Calculated properties

Compound & Symmetry & System & Functional & Remark & WF [eV] \\
\hline
tetragonal Al$_3$AgNi$_2$ (110) surface & #123 & 4.1 Å film & r²SCAN+rVV10 & - & 4.64 \\
tetragonal Sn$_4$Rh (110) surface & #142 & 8.9 Å film & r2SCAN & - & 4.35 \\
La2Cu6P3 & P-62m & (10-10) surface, 18.5 Å film & HSE06 & - & 2.77 \\
VSn2 & I4/mcm & (101) surface, 10.3 Å film & r2SCAN & - & 4.37 \\
tetragonal SnNbHf (100) surface & #139 & 8.0 Å film & HSE06 & - & 4.38 \\
orthorhombic NiCo$_3$ (100) surface & #59 & 6.0 Å film & r2SCAN & - & 4.92 \\
tetragonal CoHf$_2$N$_2$ (001) surface & #139 & 11.6 Å film & PBEsol & - & 2.86 \\
Pd$_2$SrP$_4$ & - & (100)-cut slab, about 10 Å thick (on the ordered crystal's own axes) & BEEF-vdW & - & 4.68 \\
orthorhombic CoZr$_4$ (010) surface & #72 & 18.9 Å film & LDA & - & 2.88 \\
MoAlSb & - & (100) film, about 9 Å thick, with Ga for the outermost Al & r2SCAN & - & 4.51 \\
cubic AlCuNiNb (110) surface & #216 & 6.3 Å film & r2SCAN & - & 4.60 \\
tetragonal Al$_5$Ag$_4$ (100) surface & #139 & 4.3 Å film & PBEsol & - & 4.34 \\
Pd3Ag & Pm-3m & (111) surface, 11.3 Å film & vdW-DF-cx & - & 5.18 \\
cubic Zn$_2$IrTa (110) surface & #216 & 8.7 Å film & WC & - & 4.68 \\
HfZr2Zn3 & P4/mmm & (110) surface, 7.0 Å film & PBEsol & - & 4.25 \\
TiV2Mo & F-43m & (110) surface, 4.3 Å film & HSE06 & - & 4.41 \\
ScGeTe & P4/nmm & (100) surface, 5.7 Å film & PBEsol & - & 4.21 \\
monoclinic Ni$_8$Co$_4$Mn (100) surface & #12 & 3.9 Å film & PBEsol & - & 4.55 \\
monoclinic TiHfTe$_4$ & #10 & 2D form, 2 layers & r²SCAN+D3(BJ) & - & 4.95 \\
Ni$_2$YGe & - & (10$\bar{1}$0)-cut slab, about 10 Å thick (on the ordered crystal's own axes), with Co for the outermost Ni & r2SCAN & doubtful & 3.33 \\
Ti2Cr2C3 & C2/m & (001) surface, 9.6 Å film & r2SCAN & doubtful: the cells may be in different spin or electronic states, so their differences needn't come from the stated change & 3.88 \\
Zr4PtAg & P4/mmm & (101) surface, 9.5 Å film & r²SCAN+SOC & - & 3.16 \\
tetragonal IrCeGe$_3$ (100) surface & #107 & 4.4 Å film & HSE06 & doubtful & 4.59 \\
monoclinic NbZrO$_4$ (001) surface & #12 & 12.8 Å film & HISS & doubtful: a missing or small moment may come from starting with too little spin, or none & 2.17 \\
BaLa2O2 & I4/mmm & (101) surface, 12.2 Å film & HSE06 & doubtful: this k-mesh is coarse for a metal & 2.20 \\
Ti2ZnSn & I4/mmm & (100) surface, 6.0 Å film & HSE06 & - & 3.95 \\
tetragonal CrMo$_4$V$_4$ (110) surface & #139 & 19.2 Å film & r2SCAN & - & 4.66 \\
CrMnAl2 & P4mm & (110) surface, 10.2 Å film & vdW-DF2 & - & 4.68 \\
cubic TlLi (110) surface & #221 & 21.7 Å film & PBEsol & - & 3.59 \\
Pd2B & Pnnm & (110) surface, 13.8 Å film & r²SCAN+SOC & - & 4.31 \\
HfZr2TiTe8 & P2/m & sheet, 1 layer & rev-vdW-DF2 & doubtful & 5.04 \\
tetragonal Ru$_5$Zr$_4$Sc (110) surface & #123 & 4.6 Å film & vdW-DF-cx & - & 3.73 \\